Calculated properties

r²SCAN+rVV10 run on 2H-MoS2 (space group P63/mmc) with P replacing 1.56% of the S atoms (5.8×10²⁰ cm⁻³), bulk layered crystal, periodic array of neutral dopants, at the undoped r2SCAN+rVV10 lattice, site symmetry 3m (remark: not checked against measurements) finished: average P nearest-neighbor distance = 2.429 angstrom, displacement of the P atom from its ideal lattice site = 0.05 angstrom, mean nearest-neighbour distance at the substitution site in the pristine host = 2.405 angstrom